DFT results

| crystal | space group | method | remark | top optical phonon [cm-1] |
|---|---|---|---|---|
| Ti4NbN4 | I4/m | PET-OMat-S (machine-learned potential) | without LO-TO splitting | 607 |